Calculated properties

La2SiO5 [C2/c], neutral Si vacancy, Si-rich by r2SCAN => defect formation energy 12.75 eV
HfTiO4 [I41/a], neutral Hf vacancy, Hf-rich by r2SCAN => defect formation energy 16.21 eV
cubic La2O3, neutral La vacancy, under lanthanum-rich conditions, 24d position at fractional coordinates 0.28, 0, 0.25 by r2SCAN => defect formation energy 12.54 eV
A15 Ti3Ir, neutral Ir vacancy, iridium-rich environment by r2SCAN => defect formation energy 5.13 eV
Na2Zn2O3 [P43212], neutral O vacancy, 8b site (0.01, 0.74, 0.59), under O-rich conditions by r2SCAN => defect formation energy 4.14 eV
La2Zr2O7 pyrochlore, neutral Zr vacancy, zirconium-rich environment by r2SCAN => defect formation energy 15.90 eV
RuSiP3O11 [R-3c], neutral Si vacancy, silicon-rich environment by r2SCAN => defect formation energy 10.84 eV
half-Heusler YPtSb, neutral Pt vacancy, platinum-rich environment by r2SCAN => defect formation energy 1.64 eV
L12 Pt3In, neutral Pt vacancy, platinum-rich environment by r2SCAN => defect formation energy 1.06 eV
PdSn [Pnma], neutral Sn vacancy, tin-rich environment by r2SCAN => defect formation energy 1.91 eV
Sc2ZrN3 [P-3m1], neutral N vacancy, 1b site (0, 0, 0.5), under N-rich conditions by r2SCAN => defect formation energy 4.20 eV
Lu6WO12 [R-3], neutral Lu vacancy, lutetium-rich environment by r2SCAN => defect formation energy 13.26 eV
Mg2SiO4 [Cmc21], neutral O vacancy, site 4a at 0 0.25 0.36, O-rich by r2SCAN => defect formation energy 6.76 eV
scheelite-type BaMoO4, neutral O vacancy, oxygen-rich environment by r2SCAN => defect formation energy 5.26 eV
Ag2Cu(NO3)4 [P-1], neutral Ag vacancy, site 2i at 0.06 0.8 0.53, Ag-rich by r2SCAN => defect formation energy 1.21 eV
PtAg3 [Pm-3m], neutral Pt vacancy, platinum-rich environment by r2SCAN => defect formation energy 0.81 eV
CoNiSi4 [P4/mmm], neutral Ni vacancy, nickel-rich environment by r2SCAN => defect formation energy 2.64 eV
La6HfO12 [R-3], neutral Hf vacancy, hafnium-rich environment by r2SCAN => defect formation energy 11.26 eV
6H-perovskite Ba3YIr2O9, neutral Ba vacancy, 2b site (0, 0, 0.25), under Ba-rich conditions by r2SCAN => defect formation energy 6.75 eV
In2Ge2O7 [Fd-3m], neutral O vacancy, 48f position, fractional coordinates 0.42, 0.12, 0.12, oxygen-rich environment by r2SCAN => defect formation energy 4.58 eV
HfTi3P2 [I4mm], neutral Ti vacancy, site 4b at 0 0.5 0.18, Ti-rich by r2SCAN => defect formation energy 1.07 eV
ScSiSe3 [R-3], neutral Si vacancy, silicon-rich environment by r2SCAN+rVV10 => defect formation energy 2.86 eV
Co2PdTa4Se12 [C2/m], neutral Ta vacancy, Wyckoff position 4i (0.25, 0, 0.59), Ta-rich limit by r2SCAN+rVV10 => defect formation energy 4.65 eV
NaZnZr2F11 [C2/m], neutral Zn vacancy, zinc-rich environment by r2SCAN => defect formation energy 9.90 eV